Computed values

Calculations on Cs2LiVO4 [Cmc21] with DD-RSH-CAM with spin-orbit coupling yield a calculated DD-RSH-CAM direct–fundamental gap difference E$_{g}$,dir − E$_{g}$ of 0.08 eV.
Calculations on chalcopyrite AgInSe2 [I-42d] with DD-RSH-CAM with spin-orbit coupling yield a calculated DD-RSH-CAM direct–fundamental gap difference E$_{g}$,dir − E$_{g}$ of 0.00 eV.